Simulation summary

At the DD-r2SCANH level, cubic diamond (C) (structure relaxed at the r²SCAN level) shows a calculated energy band gap of 5.59 eV. When it is measured, the band gap is 5.45 eV (diamond, 298 K).